tetragonal Ni2KP2 [I4/mmm, #139] | PBE | volume 19.0 Å³/atom
Ni3Ag4Ge [P-3], no spin | r²SCAN+rVV10 | volume 14.1 Å³/atom